DFT results

ordered MgS0.6Te0.2Se0.2 in Imm2 | PET-OMat-S (machine-learned potential) | compression modulus: 62 GPa
Rb2WClBr5 in I4mm | PET-MAD-S 1.6 (machine-learned potential) | compression modulus: 14 GPa
SrFe2O6 in P-31m | PBEsol | compression modulus: 113 GPa
Nb8Ru3IrCo12 in R-3m | SevenNet-l3i5 (machine-learned potential) | compression modulus: 221 GPa
Rb2Li4Br5Cl in C2 | PET-OMAD-S+D3(BJ) (machine-learned potential) | compression modulus: 24 GPa
Pd3NiZn2 in Cmmm | PBEsol | compression modulus: 180 GPa
Sc2Pd2Ga in Immm | SevenNet-0 (machine-learned potential) | compression modulus: 103 GPa
Mg2MnSe3 in Imm2 | PBEsol (remark: not the ground state) | compression modulus: 51 GPa
Fe3Ni8 in C2/m | EAM (force field) | compression modulus: 235 GPa
Ag2Zn8Ga in C2/m | PET-OMAD-S (machine-learned potential) | compression modulus: 88 GPa
TiSiC2 in R3m | PBEsol | compression modulus: 191 GPa
V12MoWMn2 in I4/mmm | PBEsol | compression modulus: 224 GPa